{"compound": "AgInSn2", "space_group": "P4/mmm", "system": "sheared by +4.5% between the [100] and [001] axes", "method": "TM", "remark": "doubtful", "energy relative to the unstrained cell [meV/atom]": 1.131}
{"compound": "PbHgSe2", "space_group": "R3m", "method": "rVV10", "mean electron mass [m_e]": 0.98}
{"compound": "Zr6RuAlC4", "space_group": "P-6m2", "method": "SCAN+rVV10", "density of states within about 0.4 eV of the Fermi level [states/eV per atom]": 0.344}
{"compound": "Hf3N", "space_group": "P6322", "method": "GGA-PBEsol", "density of states within about 0.2 eV of the Fermi level [states/eV per atom]": 0.421, "shear modulus (Hill average) [GPa]": 83.37, "Young's modulus (Hill average) [GPa]": 213.7, "elastic constant C11 [GPa]": 269.8, "elastic constant C12 [GPa]": 116.7, "elastic constant C13 [GPa]": 99.28}
{"compound": "Hf4MoPd", "space_group": "P4/mmm", "method": "MACE-MPA-0 (machine-learned potential)", "shear modulus (Hill average) [GPa]": 41.41, "Young's modulus (Hill average) [GPa]": 112.5, "elastic constant C11 [GPa]": 177.6, "elastic constant C12 [GPa]": 93.85, "elastic constant C13 [GPa]": 116.1, "elastic constant C33 [GPa]": 192.4}
{"compound": "BAsO4", "space_group": "F-43m", "method": "WC", "energy of formation [eV/atom]": -1.3}
{"compound": "CdSn3TeSSe2", "space_group": "Amm2", "method": "r²SCAN", "volume [Å³/atom]": 28}
{"compound": "Cs3ClBr2", "space_group": "P-3m1", "method": "RPA@r2SCAN", "energy of formation [eV/atom]": -2.2}
{"compound": "LaNi2PC", "space_group": "Cmcm", "method": "MACE-MPA-0 (machine-learned potential)", "remark": "without LO-TO splitting", "top optical phonon [cm-1]": 627}
{"compound": "Ru3Pd3Ge2Si", "space_group": "P-6", "method": "HSE", "density of states within about 0.2 eV of the Fermi level [states/eV per atom]": 0.715}
{"compound": "Rh2Cu3", "space_group": "I4/mmm", "method": "HSE", "computed band gap [eV]": 0.0}
{"compound": "MgCdSi2P4", "space_group": "I-4", "method": "r²SCAN", "lowest optical phonon at the zone centre (negative if imaginary) [cm⁻¹]": 92.03}